First-principles data

compound  space group  method  result
NdBr2Cl  Cmcm  r2SCAN+rVV10  volume 28.7 Å³/atom
Al2La5As  I4/mcm  r²SCAN  first-neighbor distance r(Al–Al) 2.89 Å; first-neighbor distance r(La–La) 3.10 Å; shortest La–As distance 3.20 Å
PtLa6O12  R-3  r²SCAN  B/G 2.44; longitudinal sound velocity vL 5.39 km/s; S-wave velocity VS 2.78 km/s; average sound velocity 3.11 km/s; Debye temperature TD 367 K; minimum phonon thermal conductivity 0.96 W/mK
HgRbICl2  Pmmn  HSE06  calculated minimum direct energy gap 3.33 eV; calculated band gap including spin-orbit coupling 3.15 eV; calculated spin-orbit-corrected direct band-gap energy 3.15 eV
Ga4Ni5Mg  P4/mmm  r²SCAN  volume 12.3 Å³/atom
Pb2Ba3TeO9  P-1  r²SCAN  formation energy per atom -2.04 eV/atom
Zn4Pt15Pd  P4/mmm  r²SCAN  ε″ (interband, 3 eV) 13; ε″ (interband, 5 eV) 4.7
Ga2SbOCl7  P2_1/m  r2SCAN+rVV10  shortest Ga–O distance 1.88 Å; shortest Sb–O distance 2.04 Å; shortest Ga–Cl distance 2.14 Å; shortest Sb–Cl distance 2.33 Å
RhScGe  P-62m  r²SCAN  Sc-site Vzz -0.38 ×10²¹ V/m²; η of the EFG at Sc 0.49; magnitude of e²qQ/h at the Sc site 2.03 MHz; highest Sc NQR frequency 0.424 MHz; Rh-site Vzz 1.97 ×10²¹ V/m²; η of the EFG at Rh 0.79
GaInSeS  P3m1  r2SCAN+rVV10  rate of change of the band gap with pressure -99.7 meV/GPa; calculated derivative of the band gap with respect to ln V 2.54 eV; calculated derivative of the smallest direct gap with respect to ln V 2.54 eV; bulk modulus B 25.5 GPa
SnNiCu2Se4  C2  r²SCAN  Drude plasma energy ħΩ_p 1.01 eV; root-mean-square Fermi velocity 2.85 ×10⁵ m/s; λ × ρ0 156 ×10⁻¹⁶ Ω m²; smallest intraband plasma frequency 0.42 eV; maximum plasma frequency 1.53 eV; product of resistivity and electron mean free path along the most favourable axis 78.3 ×10⁻¹⁶ Ω m²
VMgP2O7  P2_1/c  r2SCAN+U shifted to the HSE06 gap  direct-transition absorption onset at α = 1 × 10⁴ cm⁻¹ 4.69 eV; calculated absorption onset relative to the band gap 0.58 eV; direct-transition absorption onset at α = 10 × 10⁴ cm⁻¹ 8.04 eV; direct-transition absorption coefficient α(589 nm) 0.00 per μm; maximum theoretical PV efficiency for a 0.5-micrometer-thick absorber (direct absorption only) 0.0 %
TiVP3O12  R3c  r²SCAN  Ti-site Vzz 1.29 ×10²¹ V/m²; η of the EFG at Ti 0.00; magnitude of e²qQ/h at the Ti site 7.69 MHz; highest Ti NQR frequency 1.65 MHz; V-site Vzz 0.78 ×10²¹ V/m²; η of the EFG at V 0.00
CuTi2O10P2  P2_1/c  r²SCAN  opposite-spin valence band edge below the VBM 0.32 eV; energy of the other spin channel's band edge above the conduction band minimum 1.42 eV
YAgI4O12  Cc  r2SCAN+rVV10  electron occupation of the 4d subshell per silver atom 9.9; normalized first moment of the occupied Ag 4d projected density of states about the VBM -1.13 eV; electron occupation of the 4d subshell per yttrium atom 1.1; normalized first moment of the occupied Y 4d projected density of states about the VBM -4.41 eV; electron occupation of the 5p subshell per iodine atom 2.1; normalized first moment of the occupied I 5p projected density of states about the VBM -6.11 eV
TcHF6  P-1  HSE06  calculated VBM–CBM gap 2.51 eV
NiTaHfP  P2_1/m  r²SCAN  stiffness coefficient c44 147 GPa; stiffness coefficient c55 115 GPa; stiffness coefficient c66 123 GPa; stiffness coefficient c15 -1.6 GPa; stiffness coefficient c25 12.5 GPa; stiffness coefficient c35 -29.4 GPa
YBiO2S  P3m1  r²SCAN  rate of change of the band gap with pressure 3.0 meV/GPa; calculated derivative of the band gap with respect to ln V -0.34 eV; calculated derivative of the smallest direct gap with respect to ln V -1.01 eV; bulk modulus B 114 GPa
FeCO7S  P-1  r2SCAN+U+rVV10  volume 12.3 Å³/atom
rhombohedral FeLaO3  -  r2SCAN+U shifted to the HSE06 gap  long-wavelength refractive index 2.24; high-frequency dielectric constant 5.03; index of refraction at 589 nm 2.32; optical anisotropy Δn in the long-wavelength limit 0.065; optical anisotropy Δn (589 nm) 0.070; reciprocal dispersive power 20
ZnCuBa2O2Se2  P3m1  r²SCAN  average Ba Bader charge 1.50 e; average Cu Bader charge 0.66 e; average Zn Bader charge 0.93 e; average O Bader charge -1.33 e; average Se Bader charge -0.97 e
Gd2RuAl3  P63/mmc  r²SCAN  electron occupation of the 3p subshell per aluminum atom 2.2; aluminum 3p band centre (filled states only, Fermi level at zero) -2.74 eV
AgTi4Si4  C2/m  r²SCAN  volume 15.2 Å³/atom
PdBi2CaO6  R3  r²SCAN  conduction-band density-of-states effective mass 2.4 m0; NC (300 K) 9.2e+19 per cm³; energy difference between the first and second conduction bands 0.45 eV; hole effective mass mh* 2.2 m0; DOS effective mass m*_DOS (holes) 2.1 m0; effective density of states in the valence band at 300 K 7.5e+19 per cm³